Calculated properties

GeMoO4 in I41md | r²SCAN | depth of absorption at 30.4 nm by TDDFT: 11.4 nm | depth of absorption at 58.4 nm by TDDFT: 6.1 nm | reflectance at 30.4 nm by TDDFT: 1.7 % | reflectance at 58.4 nm by TDDFT: 16.8 %
IrMoO6 in P21/c | r²SCAN | depth of absorption at 30.4 nm by TDDFT: 15.9 nm | depth of absorption at 58.4 nm by TDDFT: 8.5 nm | reflectance at 30.4 nm by TDDFT: 0.74 % | reflectance at 58.4 nm by TDDFT: 7.1 %
antiperovskite IrMn3N | r²SCAN | depth of absorption at 30.4 nm by TDDFT: 17.2 nm | depth of absorption at 58.4 nm by TDDFT: 6.0 nm | reflectance at 30.4 nm by TDDFT: 1 % | reflectance at 58.4 nm by TDDFT: 18.1 %
GaCr4Se8 in F-43m | r²SCAN | depth of absorption at 30.4 nm by TDDFT: 122.9 nm | depth of absorption at 58.4 nm by TDDFT: 17.5 nm | reflectance at 30.4 nm by TDDFT: 0.13 % | reflectance at 58.4 nm by TDDFT: 9.1 %
double perovskite La2NaO6Ru | r²SCAN | depth of absorption at 30.4 nm by TDDFT: 18.4 nm | depth of absorption at 58.4 nm by TDDFT: 8.6 nm | reflectance at 30.4 nm by TDDFT: 1.64 % | reflectance at 58.4 nm by TDDFT: 6.5 %
C2NbTi in R-3m | r²SCAN | depth of absorption at 30.4 nm by TDDFT: 10.4 nm | depth of absorption at 58.4 nm by TDDFT: 6.2 nm | reflectance at 30.4 nm by TDDFT: 1.32 % | reflectance at 58.4 nm by TDDFT: 31.1 %
Pt4Rh4V in I4/mmm | r²SCAN | depth of absorption at 30.4 nm by TDDFT: 10.8 nm | depth of absorption at 58.4 nm by TDDFT: 4.1 nm | reflectance at 30.4 nm by TDDFT: 2.21 % | reflectance at 58.4 nm by TDDFT: 23.5 %
CaCrLaMoO6 in Pc | r²SCAN | depth of absorption at 30.4 nm by TDDFT: 11.9 nm | depth of absorption at 58.4 nm by TDDFT: 7.3 nm | reflectance at 30.4 nm by TDDFT: 2.51 % | reflectance at 58.4 nm by TDDFT: 8.48 %
C2Cl5Pu4 in Immm | r²SCAN | depth of absorption at 30.4 nm by TDDFT: 24.4 nm | depth of absorption at 58.4 nm by TDDFT: 9.4 nm | reflectance at 30.4 nm by TDDFT: 0.92 % | reflectance at 58.4 nm by TDDFT: 6.9 %
O7Si2V2 in P-1 | r²SCAN | depth of absorption at 30.4 nm by TDDFT: 17.1 nm | depth of absorption at 58.4 nm by TDDFT: 6.9 nm | reflectance at 30.4 nm by TDDFT: 0.74 % | reflectance at 58.4 nm by TDDFT: 11.6 %
Li3Nb6O11 in P-3m1 | r²SCAN | depth of absorption at 30.4 nm by TDDFT: 7.2 nm | depth of absorption at 58.4 nm by TDDFT: 7.9 nm | reflectance at 30.4 nm by TDDFT: 3 % | reflectance at 58.4 nm by TDDFT: 9.6 %
Al3GdPd2 in P6/mmm | r²SCAN | depth of absorption at 30.4 nm by TDDFT: 17.9 nm | depth of absorption at 58.4 nm by TDDFT: 21.0 nm | reflectance at 30.4 nm by TDDFT: 0.90 % | reflectance at 58.4 nm by TDDFT: 2.5 %
Al2CrTi3 in Cmmm | r²SCAN | depth of absorption at 30.4 nm by TDDFT: 12.4 nm | depth of absorption at 58.4 nm by TDDFT: 29.9 nm | reflectance at 30.4 nm by TDDFT: 0.96 % | reflectance at 58.4 nm by TDDFT: 5.6 %
Mg2Pt9W in P4/mmm | r²SCAN | depth of absorption at 30.4 nm by TDDFT: 10.9 nm | depth of absorption at 58.4 nm by TDDFT: 5.0 nm | reflectance at 30.4 nm by TDDFT: 1.85 % | reflectance at 58.4 nm by TDDFT: 20.9 % | depth of absorption at 30.4 nm over that at 58.4 nm: 2.19
B4Co11Lu3 in P6/mmm | r²SCAN | depth of absorption at 30.4 nm by TDDFT: 10.9 nm | depth of absorption at 58.4 nm by TDDFT: 9.0 nm | reflectance at 30.4 nm by TDDFT: 2.32 % | reflectance at 58.4 nm by TDDFT: 10.1 %
Br6K2Tc in Fm-3m | r²SCAN | depth of absorption at 30.4 nm by TDDFT: 49.8 nm | depth of absorption at 58.4 nm by TDDFT: 13.6 nm | reflectance at 30.4 nm by TDDFT: 0.45 % | reflectance at 58.4 nm by TDDFT: 5.4 % | depth of absorption at 30.4 nm over that at 58.4 nm: 3.7
B1 barium selenide | r²SCAN | depth of absorption at 30.4 nm by TDDFT: 98.1 nm | depth of absorption at 58.4 nm by TDDFT: 9.0 nm | reflectance at 30.4 nm by TDDFT: 0.37 % | reflectance at 58.4 nm by TDDFT: 8.7 %
GaNi2S3 in Cc | r²SCAN | depth of absorption at 30.4 nm by TDDFT: 51.0 nm | depth of absorption at 58.4 nm by TDDFT: 13.6 nm | reflectance at 30.4 nm by TDDFT: 0.28 % | reflectance at 58.4 nm by TDDFT: 10.2 %
Mn6Zn2CN in P4/mmm | r²SCAN | depth of absorption at 30.4 nm by TDDFT: 21.6 nm | depth of absorption at 58.4 nm by TDDFT: 9.9 nm | reflectance at 30.4 nm by TDDFT: 0.47 % | reflectance at 58.4 nm by TDDFT: 7.9 %
B4GdHf in P6/mmm | r²SCAN | depth of absorption at 30.4 nm by TDDFT: 13.8 nm | depth of absorption at 58.4 nm by TDDFT: 11.0 nm | reflectance at 30.4 nm by TDDFT: 1.73 % | reflectance at 58.4 nm by TDDFT: 12.8 %
GeSi3Zr2 in C2221 | r²SCAN | depth of absorption at 30.4 nm by TDDFT: 16.3 nm | depth of absorption at 58.4 nm by TDDFT: 82.1 nm | reflectance at 30.4 nm by TDDFT: 1.13 % | reflectance at 58.4 nm by TDDFT: 7.3 %
Al4AuErGe2 in R-3m | r²SCAN | depth of absorption at 30.4 nm by TDDFT: 23.1 nm | depth of absorption at 58.4 nm by TDDFT: 46.6 nm | reflectance at 30.4 nm by TDDFT: 0.49 % | reflectance at 58.4 nm by TDDFT: 2.4 %
Cu(BF4)F in C2/c | r²SCAN | depth of absorption at 30.4 nm by TDDFT: 13.3 nm | depth of absorption at 58.4 nm by TDDFT: 9.9 nm | reflectance at 30.4 nm by TDDFT: 1.05 % | reflectance at 58.4 nm by TDDFT: 4.99 %
Ir2RuTe6 in C2/m | r²SCAN | depth of absorption at 30.4 nm by TDDFT: 21.9 nm | depth of absorption at 58.4 nm by TDDFT: 15.9 nm | reflectance at 30.4 nm by TDDFT: 0.43 % | reflectance at 58.4 nm by TDDFT: 12.01 %
CuO8W2Y in P2/c | r²SCAN | depth of absorption at 30.4 nm by TDDFT: 14.5 nm | depth of absorption at 58.4 nm by TDDFT: 9.0 nm | reflectance at 30.4 nm by TDDFT: 1.35 % | reflectance at 58.4 nm by TDDFT: 7.02 %
spinel ZnCr2S4 in Fd-3m | r²SCAN | depth of absorption at 30.4 nm by TDDFT: 79.5 nm | depth of absorption at 58.4 nm by TDDFT: 12.2 nm | reflectance at 30.4 nm by TDDFT: 0.18 % | reflectance at 58.4 nm by TDDFT: 14.2 %
Al2Si2Y in P-3m1 | r²SCAN | depth of absorption at 30.4 nm by TDDFT: 34.2 nm | depth of absorption at 58.4 nm by TDDFT: 161.7 nm | reflectance at 30.4 nm by TDDFT: 0.66 % | reflectance at 58.4 nm by TDDFT: 2 % | depth of absorption at 30.4 nm over that at 58.4 nm: 0.212
NiP4Si3 in I-42m | r²SCAN | depth of absorption at 30.4 nm by TDDFT: 117.5 nm | depth of absorption at 58.4 nm by TDDFT: 24.9 nm | reflectance at 30.4 nm by TDDFT: 0.26 % | reflectance at 58.4 nm by TDDFT: 12.6 % | depth of absorption at 30.4 nm over that at 58.4 nm: 4.7
CuS8Sn4 in F-43m | r²SCAN | depth of absorption at 30.4 nm by TDDFT: 63.5 nm | depth of absorption at 58.4 nm by TDDFT: 22.7 nm | reflectance at 30.4 nm by TDDFT: 0.15 % | reflectance at 58.4 nm by TDDFT: 6.2 %
SmTh3Pt12 in P4/mmm | r²SCAN | depth of absorption at 30.4 nm by TDDFT: 11.4 nm | depth of absorption at 58.4 nm by TDDFT: 5.2 nm | reflectance at 30.4 nm by TDDFT: 2.91 % | reflectance at 58.4 nm by TDDFT: 17.5 %
CaCuSi2 in P21/m | r²SCAN | depth of absorption at 30.4 nm by TDDFT: 25.5 nm | depth of absorption at 58.4 nm by TDDFT: 36.7 nm | reflectance at 30.4 nm by TDDFT: 0.91 % | reflectance at 58.4 nm by TDDFT: 2.1 % | depth of absorption at 30.4 nm over that at 58.4 nm: 0.70
CoPSc2 in Amm2 | r²SCAN | depth of absorption at 30.4 nm by TDDFT: 7.8 nm | depth of absorption at 58.4 nm by TDDFT: 24.3 nm | reflectance at 30.4 nm by TDDFT: 2.8 % | reflectance at 58.4 nm by TDDFT: 4.6 %